Compound & Method & Remark & Result \\
\hline
Al(EtCp)(CH3)2 adsorbed on Al/Ni-terminated NiAl(110) & detailed balance with unit sticking on r²SCAN+rVV10//rev-vdW-DF2 & the same calculation in rev-vdW-DF2 missed its lab check on binding energies & log10(k_des/s⁻¹) at 200 °C 2.8; log10(k_des/s⁻¹) at 300 °C 5.7; log10(k_des/s⁻¹) at 400 °C 7.8 \\
gas-phase dissociative electron attachment e⁻ + MoCl2(PMe3)2 → MoCl(PMe3)2⁻ + Cl & ωB97M-V//ωB97X-D3(BJ) & not checked against measurements; a ground state's spin is unsure & minimum energy thermochemically required for the reaction at 0 K 4.29 eV \\